Computed values

Hf3Ti3C2N4 (P3m1), Nb substituting for Hf (site 2 of 3), 1 in 12 / GGA-PBEsol / ΔE_sub: 1.25 eV
hexagonal Al2CaPd4Y (P-6m2), point defect La_Y, 1 of 4 replaced / TPSS (remark: doubtful: it includes the strain energy of another functional's geometry) / ΔE_sub: 0.41 eV
monoclinic Cu8GaY3 (Cm), point defect Ag_Cu (site 2 of 4), 1 of 24 replaced / BEEF-vdW (remark: doubtful: it includes the strain energy of another functional's geometry) / ΔE_sub: 0.26 eV
tetragonal CuSe4Ta4Te4 (I-4m2), point defect Nb_Ta, 1 of 8 replaced / HSE / ΔE_sub: -0.24 eV
triclinic Ag5Sn2 (P-1), point defect Zn_Ag (next to 8 Ag and 4 Sn), 1 of 20 replaced / r²SCAN / ΔE_sub: 0.16 eV
rhombohedral O6Sc3V (R-3), point defect Hf_V (site 2 of 2), 1 of 4 replaced / HSE (remark: doubtful: it includes the strain energy of another functional's geometry) / ΔE_sub: -1.46 eV
chalcopyrite-type P2SiZn, point defect Rh_Zn, 1 of 8 replaced / r²SCAN / ΔE_sub: 1.03 eV
YAgSSe (P21), As substituting for Se, 1 in 8 / vdW-DF2 (remark: doubtful: it includes the strain energy of another functional's geometry) / ΔE_sub: 2.14 eV
tetragonal Pd2Pt9Sb (P4/mmm), point defect Ag_Pd, 1 of 8 replaced / r²SCAN / ΔE_sub: 0.06 eV
α-SrSiO3 (C2/c), Se substituting for Si (site 2 of 2), 1 in 6 / HSE / ΔE_sub: 8.52 eV
rhombohedral In2S (R-3m), point defect Pb_In (3-fold site), 1 of 16 replaced / PET-OMAD-S (machine-learned potential) / ΔE_sub: 0.24 eV
tetragonal CuHfPt6 (P4/mmm), point defect Zn_Cu, 1 of 4 replaced / MACE-MPA-0 (machine-learned potential) / ΔE_sub: -1.03 eV